Calculated properties

We ran r2SCAN-D4//ωB97X-D3(BJ) on the gas-phase dissociative ionization e⁻ + InMe2(hfac) → InMe2 + hfac⁺ (rearranged) + 2 e⁻ (hfac: hexafluoroacetylacetonato) (remark: not checked against measurements) and found that its thermodynamic energy threshold E_thr at 0 K is 14.44 eV.
We ran rev-vdW-DF2 on SiH₂F* dissociation to SiH₂* + F* at the (321) surface of molybdenum (remark: this method missed its lab check) and found that its activation barrier relative to the adsorbed reactant is 0.67 eV.
We ran HSE06-D3(BJ)//r2SCAN+rVV10 on the reaction O-H* + MoF6 → O-MoF5* + HF at a full inhibitor layer of (dimethylamino)trimethylsilane (bound by SiMe3(NMe2) + H* → SiC3H9* + C2H7N; 2.8 per nm²) on a-SiO₂ with an OH site density of 4.1 sites/nm² (1.45 nm² supercell) (remark: not checked against measurements; one patch of a glass that a learned potential made; the slab has a lower form) and found that its saddle-point energy relative to the isolated reactants is 1.74 eV, its activation barrier from the adsorbed state is 2.11 eV, its energy change of reaction from isolated reactants to adsorbed products is 0.51 eV and its reaction energy from the separated reactants to the separated products is 0.80 eV.
When substitutional Ta on the Al site (Ta_{Al}) in ScAl₇N₈ (#8) (chemically ordered alloy, 2a site, 4 N neighbors, mean bond length 1.91 Å) is calculated with r2SCAN with HSE06 band edges (remark: such peaks were too low in GaN), the peak photon energy emitted if hole capture by the +1 charge state is radiative is 2.57 eV.
When O at an interstitial site in amorphous Ga-Zn oxide (Ga:Zn = 1:5 at. ratio) (where, in charge state 0, a peroxide bond joins an O bound to Ga (1.94 Å) and Zn (2.05, 2.23 Å) with an O bound to Zn (1.97, 2.14 Å), EF at the conduction band bottom, referenced to half the energy of O₂) is calculated with HSE06 (relaxed in HSE06) (remark: a learned potential made the glass; not checked against measurements, and a related check on crystals missed; one site in one model; a lower form of another sort isn't counted), the formation energy in charge state -1 is 0.12 eV.
When a free-standing (110) slab, 0.61 nm thick, of nickel monoaluminide (NiAl) (#221) (3 atomic planes, ordered array of 8.6 H adatoms per nm² on the upper surface, at 300 K, current flow in the [001] direction, resolved by projecting onto atom-centered spheres) is calculated with r2SCAN meta-GGA, the G_ads/G_total (ballistic, adsorbed H) is 0.7 %, the ballistic conductance projected onto layer 1 from the top (Al + Ni), normalized to the total is 26.7 %, the ballistic conductance projected onto layer 2 from the top (Al + Ni), normalized to the total is 33.7 % and the ballistic conductance projected onto layer 3 from the top (Al + Ni), normalized to the total is 38.9 %.
We ran HSE06 on r2SCAN geometries on a Ga atom (bonded to 4 O at 1.78 to 1.94 Å) in amorphous In-Ga-Zn oxide (In:Ga:Zn = 1:3:2) (defect-free, quenched sample 2) (remark: such values missed their lab check; a learned potential made the glass) and found that its ⁷¹Ga QCC (C_Q) is -24.7 MHz.
We ran ωB97M-V//PBE0-D3(BJ) on the gas-phase reaction AlF3(OMe2) → AlF3 + Me2O (remark: this method missed its lab check) and found that its bond dissociation enthalpy at 298 K is 148.1 kJ mol⁻¹, its free energy change ΔG for the reaction at 298 K, 1 bar is 105 kJ mol⁻¹, its free energy change ΔG for the reaction at 500 K, 1 bar is 74 kJ mol⁻¹ and its free energy change ΔG for the reaction at 700 K, 1 bar is 44 kJ mol⁻¹.
We ran r2SCAN+rVV10 on the reaction SiMe3(NMe2) → SiMe3* + NMe2* (dissociative adsorption) on bare bixbyite In2O3(111) (1.78 nm² cell) (remark: not checked against measurements) and found that its E_ads before reaction (negative = bound) is -1.43 eV, its E(product) − E(separated reactants) is -2.15 eV and its energy of the product at the best site found, relative to the separated reactants is -2.34 eV.
We ran r2SCAN+rVV10//rev-vdW-DF2 on cyclo[CH₂CHCHCHCH₂CHCHCH]* + * → cyclo[CCHCH₂CHCHCHCH₂CH]* + H* over Rh(111) (remark: the same calculation in rev-vdW-DF2 missed its lab check; the slab's lower magnetic state isn't used) and found that its activation barrier relative to the adsorbed reactant is 0.55 eV.
We ran rev-vdW-DF2 on the sublimation 1/2 La2(C4H14NSi2)6(s) → LaC12H42N3Si6(g) (C4H14NSi2 has SMILES C[SiH](C)[N-][SiH](C)C) (molecular crystal, space group P-1, 2 formula units per primitive cell) (remark: this method missed its lab check on differences between like compounds; probably too high, as the crystal has no thermal expansion or disorder) and found that its sublimation entropy ΔS_sub at 298 K and 1 bar is 337 J/(mol K).
We ran HSE06 on r2SCAN geometries on magnesium interstitial in amorphous SiO₂ (in charge state +1, EF = (E_VBM + E_CBM)/2, averaged over the most favourable site per cell) (remark: not checked against measurements; a learned potential made the glass) and found that its E_sol (ref. free Mg atom) is -1.13 eV.
We ran HSE06 on r2SCAN geometries on a Ga atom (bonded to 4 O; 3.16 Å from the defect) at interstitial H (charge +1; as a hydroxyl; nearest metals Zn at 2.4 Å, In at 2.5 Å, In at 2.7 Å, Ga at 3.0 Å and In at 3.0 Å) in amorphous In-Ga-Zn oxide (In:Ga:Zn = 3:1:2) (remark: such values missed their lab check; a learned potential made the glass) and found that its ⁷¹Ga QCC (C_Q) is -16.8 MHz.
When rutile TiO2 ((111) film strained 25% of the way to the lattice of MoO2, space group C2/c) is calculated with r2SCAN+rVV10 (remark: not checked against measurements), the strain energy E_strain relative to the zero-stress cell is 7.2 meV per formula unit, the mean of the two in-plane principal stresses (tension taken as positive) is 2.8 GPa, the εin-plane imposed through the basal lattice constant (tensile strain positive) is 1.44 % and the in-plane epitaxial strain applied through c (positive for tension) is -1.44 %.
We ran r2SCAN + Landauer transport on the bcc Mo(110) / CsCl-type RuAl(110) junction (listed from the bottom up, matched at 4:2 surface cells, strained by up to 2.8%, close-packed rows parallel) (remark: this method missed its lab check on sharp joins of pure metals; an idealized interface; it has moments that may be an artifact) and found that its specific resistance is 2.75 fΩ m², its electron reflection coefficient R (mean), bottom Mo side incidence is 77.2 %, its mean reflection probability, electrons incident from upper RuAl is 78.3 % and its Landauer conductance per unit area is 0.2828 ×10¹⁵ S/m².
When substitutional As on the Mg site (As_{Mg}) in magnesium oxide (MgO) (#225) (defect charge +3, carrier-phonon scattering not included) is calculated with r2SCAN + T-matrix and Boltzmann transport (remark: this method missed its lab check on dopants that give free carriers; the defect's scattering is probably a little low), the κph (T = 300 K, n_def = 1 × 10¹⁷ cm⁻³) is 53.8 W/m-K, the κ_lat(300 K) at a defect concentration of 1×10¹⁸ cm⁻³ is 53.5 W/m-K, the phonon contribution to the thermal conductivity at 300 K with 1 × 10¹⁹ defects per cm³ is 51.6 W/m-K, the κL at 300 K with 1 × 10²⁰ defects/cm³ is 39.8 W/m-K and the phonon thermal conductivity at 300 K and a defect density of 1 × 10²¹ cm⁻³ is 19.5 W/m-K.
We ran rev-vdW-DF2 on Ag in place of one Si atom in the top plane of the Si-terminated MnP-type RhSi(011) surface (axes b < a < c) (remark: this method missed its lab check on pure metals) and found that its substitutional formation energy E_form (Ag supplied by solid silver, Si removed to solid silicon) is 1.72 eV and its energy change on moving the impurity to this site from an equivalent site 4.2 Å below the surface is -1.70 eV.
When N at the coincidence interface of Mo(110) with N-terminated WC-type TaN(0001) (one solute atom per 1.05 nm², with TaN strained 1.4% and -0.7% to fit a 15:14 surface-cell match at 0.4° rotation) is calculated with r2SCAN meta-GGA (remark: this method missed its lab check; an idealized interface, with no sites tried inside the TaN; the fracture surfaces are metastable), the Rice-Wang strengthening energy per solute atom (positive = strengthening, negative = embrittling), solute remaining on the Mo surface is -0.48 eV and the change in ideal work of separation per area, solute remaining on the Mo surface is -0.07 J m⁻².
We ran ωB97M-V//ωB97X-D3(BJ) on the gas-phase dissociative ionization e⁻ + Zr(NMe2)2(OH)2 → Zr(NMe2)(OH)2 + NMe2⁺ + 2 e⁻ (remark: not checked against measurements; a ground state's spin is unsure; the ion is taken intact, though it has a lower isomer) and found that its thermodynamic energy threshold E_thr at 0 K is 12.48 eV.
We ran PBE0-D3(BJ)//ωB97X-D3(BJ) on the gas-phase protolysis TiCpCl3 + HCOOH → Ti(HCOO)CpCl2 + HCl (remark: the same calculation in ωB97M-V missed its lab check on transition metals' reaction enthalpies) and found that its H(products) − H(reactants) at 298 K is 23.0 kJ mol⁻¹.
We ran RPBE//rev-vdW-DF2 on the reaction Al(CH3CH(CH2)CH3)2(iPr-amd)* → Al(CH3CH(CH2)CH3)(iPr-amd)* + CH3CH(CH2)CH3* on Al/Co-terminated CoAl(110) (iPr-amd: N,N'-diisopropylacetamidinate) (remark: this method puts whole depositions too far uphill) and found that its ΔE_rxn (species adsorbed separately) is -1.73 eV.
When the gas-phase dissociative electron attachment e⁻ + HiPr-fmd → (CH3)2CHNHCHNC(CH3)2⁻ + H (parent molecule: N,N'-diisopropylformamidine) is calculated with PBE0-D3(BJ)//ωB97X-D3(BJ) (remark: not checked against measurements), the thermodynamic energy threshold E_thr at 0 K is 3.41 eV.
When an interstitial La atom in sp²-bonded a-BN (in charge state +1, EF = (E_VBM + E_CBM)/2, averaged over the most favourable site per cell) is calculated with DD-PBE0 on r2SCAN geometries (remark: not checked against measurements; the glass is a bond-switching model; the glass settled further in some cells), the E_sol (ref. free La atom) is -7.17 eV.
We ran ωB97M(2)//PBE0-D3(BJ) on the gas-phase reaction GaCl2I → GaClI + Cl (remark: not checked against measurements) and found that its bond dissociation enthalpy at 298 K is 396.1 kJ mol⁻¹.